1. pre-reaction complex of the gas-phase reaction HfCl₄ + SiH(OSiH₃)₃ → HfHCl₃ + SiCl(OSiH₃)₃, singlet; second reactant: a molecular model of a hydride; surface modeled: silica: ωB97X-D3(BJ) d(Hf–Cl) for the bond broken by the reaction 2.36 Å, bond order (Mayer) of the Hf–Cl bond broken on going from reactants to products 1.04, d(Si–H) for the bond broken by the reaction 1.46 Å, bond order (Mayer) of the Si–H bond broken on going from reactants to products 0.96, Hf–H distance (bond formed in the reaction) 3.15 Å, Mayer bond order of the new Hf–H bond made by the reaction 0.03
2. ferroelectric t-BaTiO₃(001) (P4mm) between (001)-oriented rhodium plates with no voltage across them, 16 cation planes thick, ending in TiO2 below and BaO above, fcc Rh strained to fit the film, abrupt single-domain model, polarized toward the top interface, reached by spontaneous reversal from the opposite polarity, planes counted from the interface that the polarization points away from: r2SCAN+rVV10 (remark: not checked against measurements) DOS at the Fermi level in cation layer 1 0.16 per eV per cation, DOS at the Fermi level in cation layer 2 0.0065 per eV per cation, DOS at the Fermi level in cation layer 3 0.0069 per eV per cation, DOS at the Fermi level in cation layer 4 0.00017 per eV per cation, DOS at the Fermi level in cation layer 5 0.00029 per eV per cation, DOS at the Fermi level in cation layer 6 4.8e-06 per eV per cation
3. 4H-CSi, pair made of a Si-on-C antisite and vanadium at the Si position, 4H polytype, charge +1, C3v symmetry, atom: the defect's Si, with 3 Si and 1 V as neighbours: PBEsol at r2SCAN's lattice ωE (stiffest axis, all other atoms clamped) 454 cm-1
4. OH-terminated amorphous SiO₂ (4.1 OH nm⁻²), band of the umbrella of CH3 bonded to N (4 modes per cell) at the reacting site after the step O-H* + SiMe2(NMe2)2 → O-SiMe(NMe2)2* + CH4, lateral cell size 1.5 nm²: rev-vdW-DF2 (remark: such values missed their lab check in r2SCAN+rVV10; one small patch, and a learned potential made the glass; the product may have lower forms) intensity-weighted ⟨ν̃_harm⟩ 1402 cm-1